First-principles data

At the harmonic transition-state theory on r2SCAN+rVV10//rev-vdW-DF2 level, the surface reaction CHCHCHCC* + O* ⟶ CCHCHCC* + OH* on the Ru(101̄1) slab (remark: the same calculation in rev-vdW-DF2 missed its lab check on barriers) shows a log10 of the site-normalized forward rate constant in s⁻¹ at unit coverages, 200 °C of 0.9, a log10 of the site-normalized forward rate constant in s⁻¹ at unit coverages, 300 °C of 3.1, a log10 of the site-normalized forward rate constant in s⁻¹ at unit coverages, 400 °C of 4.5 and a lg(k_rev/s⁻¹) at 300 °C, site-normalised, unit coverages of 4.7.
According to harmonic transition-state theory on RPBE//rev-vdW-DF2, the decomposition of surface-bound MoOBr₃ to surface-bound MoBr₃ and oxygen adatom on Mo(111) (remark: only an estimate, as no saddle converged; further bonds break past the saddle) has a 200 °C forward rate constant, log10(k/s⁻¹) of 10.4, a 300 °C forward rate constant, log10(k/s⁻¹) of 10.8, a 400 °C forward rate constant, log10(k/s⁻¹) of 11.0 and a lg(k_rev/s⁻¹) at 300 °C, site-normalised, unit coverages of -1.1.
According to harmonic transition-state theory on optB88-vdW//rev-vdW-DF2, the reaction Rh(cod)(Cp)* → Rh(cyclo[CCHCHCHCH])(cod)* + H* on Rh(111) precovered with 3.8 NH per nm² (1.57 nm² cell, cod: 1,5-cyclooctadiene) (remark: the same calculation in rev-vdW-DF2 missed its lab check on clean surfaces' barriers; may be too fast, as any rise to the separated fragments isn't counted) has a 200 °C forward rate constant, log10(k/s⁻¹) of 11.1, a 300 °C forward rate constant, log10(k/s⁻¹) of 11.4 and a 400 °C forward rate constant, log10(k/s⁻¹) of 11.7.
At the harmonic transition-state theory on optB88-vdW//rev-vdW-DF2 level, the reaction Ir(cod)* → Ir* + cod* on Ir(211) (cod: 1,5-cyclooctadiene) (remark: the same calculation in rev-vdW-DF2 missed its lab check on barriers; only an estimate, as no saddle converged) shows a 200 °C forward rate constant, log10(k/s⁻¹) of -0.2, a 300 °C forward rate constant, log10(k/s⁻¹) of 2.1, a 400 °C forward rate constant, log10(k/s⁻¹) of 3.7 and a lg(k_rev/s⁻¹) at 300 °C, site-normalised, unit coverages of 3.8.